[DFT-r2SCAN] ordered Cd0.8Hg0.2Se (I-4m2), biaxially strained by +2% in the (100) plane: strain-induced change in total energy = 5.172 meV atom⁻¹, average in-plane normal stress (+ tensile, − compressive) = 1.532 GPa
[PBE+D3(BJ)] MoSTe (Cm), +3% [001] uniaxial strain: strain-induced change in total energy = 7.615 meV atom⁻¹, uniaxial stress (tension positive) = 3.868 GPa
[DFT (LDA)] SiPBr (Ima2), +3% uniaxial strain along [001] (remark: doubtful: it relaxed to a cell whose proportions differ from the given one's by over 8%): strain-induced change in total energy = 0.958 meV atom⁻¹, uniaxial stress (tension positive) = 0.429 GPa
[rev-vdW-DF2] ordered In0.5Sc0.5N (P3m1), -1% [1-100] uniaxial strain: strain-induced change in total energy = 0.624 meV atom⁻¹, uniaxial stress (tension positive) = -1.314 GPa